First-principles data

We ran r2SCAN meta-GGA on Sc2IrAl (P4/mmm) and found that its mean imaginary dielectric constant ε₂ due to interband transitions at wavelengths of 800 to 2500 nm is 15.

We ran HSE06 hybrid DFT on LiCr5Te8 (F-43m, cubic) and found that its computed band gap in one spin channel is 2.25 eV.

We ran r2SCAN meta-GGA on Li5NAt2 (Immm) and found that its stiffness matrix element C44 is 9.9 GPa, its stiffness matrix element C55 is 6.4 GPa and its stiffness matrix element C66 is 20.9 GPa.

When europium(II) tetraborate (EuB4O7) (Pmn2_1, orthorhombic) is calculated with r2SCAN meta-GGA, the magnetic moment per atom is 0.6 Bohr magnetons per atom.

We ran r2SCAN meta-GGA on YCr2Si2C (P4/mmm, tetragonal) and found that its Y 4d PDOS per atom integrated over occupied states is 2.2, its occupied Y 4d band center relative to the Fermi level is -3.46 eV, its Cr 3d PDOS per atom integrated over occupied states is 5.2, its occupied Cr 3d band center relative to the Fermi level is -2.64 eV, its Si 3p PDOS per atom integrated over occupied states is 2.9 and its occupied Si 3p band center relative to the Fermi level is -3.76 eV.

We ran r2SCAN meta-GGA on SrCoNiAs2 (I-4m2, tetragonal) and found that its absorptive part of the interband relative permittivity at 0.5 eV is 49, its absorptive part of the interband relative permittivity at 0.75 eV is 28, its absorptive part of the interband relative permittivity at 1 eV is 18, its absorptive part of the interband relative permittivity at 1.25 eV is 14, its absorptive part of the interband relative permittivity at 1.5 eV is 13 and its absorptive part of the interband relative permittivity at 2 eV is 8.8.

We ran r2SCAN meta-GGA on AgAu6Ga (Amm2, orthorhombic) and found that its stiffness matrix element C44 is 20.5 GPa, its stiffness matrix element C55 is 6.6 GPa and its stiffness matrix element C66 is 13.0 GPa.

We ran r²SCAN+U on CaCoP2O7 (P-1, triclinic) and found that its pressure coefficient of the band gap dE_g/dP is -7.2 meV/GPa, its computed dE_g/d ln V is 0.52 eV, its computed derivative of the smallest direct gap with respect to ln V is 0.42 eV, its fractional change in magnetic moment per fractional change in volume is 0.00 and its bulk modulus under hydrostatic loading is 72.2 GPa.

We ran r2SCAN meta-GGA on Ba3Au2Zn (Pnma, orthorhombic) and found that its average Bader volume per Ba atom is 33.1 Å^3, its average Bader volume per Au atom is 41.8 Å^3 and its average Bader volume per Zn atom is 25.1 Å^3.

We ran r²SCAN+rVV10 shifted to the HSE06 gap on NaUO3Cl (P21/m) and found that its n(589 nm, E ⊥ ab) is 1.89, its index of refraction along a at a wavelength of 589 nm is 1.92 and its index of refraction along b at a wavelength of 589 nm is 2.03.

We ran r²SCAN+rVV10 on C12H10Mn2N4O10 (P2_1/c, monoclinic) and found that its volume is 10 Å³/atom.

When La3Ga2 (P4/mbm, tetragonal) is calculated with r2SCAN meta-GGA, the density of electronic states at ε_F is 0.93 per eV per atom.

When NaAc2TaS6 (R-3, rhombohedral) is calculated with r²SCAN+rVV10, the energy above the convex hull is 47 meV/atom, the atomization energy per atom is 5.42 eV/atom, the ρ is 5.94 g/cm^3 and the ΔH_f (incl. SOC) is -1.856 eV/atom.

When SrCoNi (Imma) is calculated with r2SCAN meta-GGA, the nearest-neighbour Co–Co distance is 2.50 Å, the shortest Co–Ni bond length is 2.66 Å and the shortest Sr–Ni bond length is 3.00 Å.

When Sc2Ni2BiSb (Pm, monoclinic) is calculated with r2SCAN meta-GGA, the Sc 3d PDOS per atom integrated over occupied states is 1.9, the centre of gravity of the occupied Sc 3d states with respect to the top of the valence band is -2.33 eV, the Ni 3d PDOS per atom integrated over occupied states is 9.0, the centre of gravity of the occupied Ni 3d states with respect to the top of the valence band is -2.17 eV, the Bi 6s PDOS per atom integrated over occupied states is 1.6 and the centre of gravity of the occupied Bi 6s states with respect to the top of the valence band is -11.79 eV.

We ran r2SCAN meta-GGA on Y2Al2Sn (Cmmm) and found that its absorptive part of the interband relative permittivity at 0.5 eV is 22, its absorptive part of the interband relative permittivity at 0.75 eV is 25, its absorptive part of the interband relative permittivity at 1 eV is 25, its absorptive part of the interband relative permittivity at 1.25 eV is 28, its absorptive part of the interband relative permittivity at 1.5 eV is 30 and its absorptive part of the interband relative permittivity at 2 eV is 27.

We ran r2SCAN meta-GGA on Sc4Ga2S (C2/m, monoclinic) and found that its S NQCC (absolute value) is 2.11 MHz and its highest NQR transition frequency for S is 1.15 MHz.

We ran r2SCAN meta-GGA on cadmium metagermanate ilmenite (R-3, rhombohedral) and found that its Cd 4d PDOS per atom integrated over occupied states is 9.9, its centre of gravity of the occupied Cd 4d states with respect to the top of the valence band is -6.13 eV, its Ge 4s PDOS per atom integrated over occupied states is 0.6, its centre of gravity of the occupied Ge 4s states with respect to the top of the valence band is -7.16 eV, its Ge 4p PDOS per atom integrated over occupied states is 0.9 and its centre of gravity of the occupied Ge 4p states with respect to the top of the valence band is -4.02 eV.

We ran r2SCAN meta-GGA on Hf2Ni7 (C2/m, monoclinic) and found that its ε_1 at 633 nm is -6.8 and its optical dielectric constant (imaginary part, 633 nm) is 25.

We ran r²SCAN+rVV10 on Ru2Re(NH3)10Cl10 (C2/m) and found that its Ru 4d PDOS per atom integrated over occupied states is 6.5, its centre of gravity of the occupied Ru 4d states with respect to the top of the valence band is -1.92 eV, its Re 5d PDOS per atom integrated over occupied states is 4.9, its centre of gravity of the occupied Re 5d states with respect to the top of the valence band is -3.68 eV, its N 2p PDOS per atom integrated over occupied states is 4.2 and its centre of gravity of the occupied N 2p states with respect to the top of the valence band is -6.81 eV.

When SrPtZnAl (R3m, rhombohedral) is calculated with r2SCAN meta-GGA, the lightness (L*) is 83, the redness (a*) is 2, the CIE b* is 12 and the chroma (C*_ab) is 12.

We ran r2SCAN meta-GGA on SrCu6Si2 (P4/mmm, tetragonal) and found that its bare Drude plasma energy is 5.42 eV, its smallest eigenvalue of the unscreened plasma frequency tensor is 4.77 eV, its lowest plasmon excitation energy is 14.25 eV, its negative of the ratio of the real to the imaginary part of the permittivity at 633 nm is 0.56, its solar absorptance α_s (opaque) is 35 % and its visible light transmittance of a 10 nm film is 32 %.

Experiment gives BaAmO3 (Pm-3m) a formation enthalpy of -1544.6 kJ/mol (298.15 K). When barium americate (BaAmO3) (Imma, orthorhombic) is calculated with r2SCAN meta-GGA, the energy above the convex hull is 0.0 meV/atom, the atomization energy per atom is 5.65 eV/atom, the ρ is 8.53 g/cm^3 and the ΔH_f (incl. SOC) is -3.162 eV/atom.

When Lu3Ru2Ge3 (Cmcm) is calculated with r2SCAN meta-GGA, the Lu 5d PDOS per atom integrated over occupied states is 2.1, the occupied Lu 5d band center relative to the Fermi level is -2.60 eV, the Lu 4f PDOS per atom integrated over occupied states is 14, the occupied Lu 4f band center relative to the Fermi level is -4.80 eV, the Ru 4d PDOS per atom integrated over occupied states is 7.5 and the occupied Ru 4d band center relative to the Fermi level is -2.28 eV.